First-principles data

Compound, Case, Method, Remark, Result
SiH3N(CH3)2 on the Si-terminated (10-12) surface of NbSi2 precovered with 16.3 F/nm², supercell area of 1.53 nm², rev-vdW-DF2, this method missed its lab check on clean surfaces; the surface itself rearranges; it may split as it lands; an adsorbed state may be short-lived; the layer has a lower arrangement that the search missed; may include a further rebuilding of the surface; it binds differently on the clean surface, change in adsorption energy from the clean surface (positive if weaker) 1.18 eV
SiH4* + Cl* → SiH3* + HCl* at the Si-terminated (111) facet of CoSi2 with 9.9 Cl per nm² already preadsorbed, supercell area of 1.12 nm², harmonic transition-state theory on RPBE//rev-vdW-DF2, "the surface itself rearranges; the layer rearranges into a lower form than its reference; an adsorbed state may be short-lived; the layer has a lower arrangement that the search missed; the barrier may be too high, as the path starts above the reactants' lowest state; the layer rearranges into a higher form than its reference, and a lower one may exist; may include a further rebuilding of the surface", "log10 of the backward rate constant in s⁻¹ (300 °C, per site at unit coverages) -9.5"
the gas-phase protolysis SnClI + HI → SnI2 + HCl, -, ωB97X-D3(BJ), -, Sn-Cl distance (reacting bond in the first reactant) 2.35 Å; Sn-Cl Mayer bond order (reacting bond in the first reactant) 1.01; Hirshfeld charge on the Sn in the first reactant 0.42 e; H-I distance (reacting bond in the second reactant) 1.61 Å; H-I Mayer bond order (reacting bond in the second reactant) 0.99
amorphous In-Zn oxide (In:Zn = 5:1), "In atom (bonded to 5 O at 2.10 to 2.14 Å), defect-free, quenched sample 7", r²SCAN with semicore states, "such values missed their lab check, which had only other elements; a learned potential made the glass", quadrupole coupling C_Q of ¹¹⁵In 324 MHz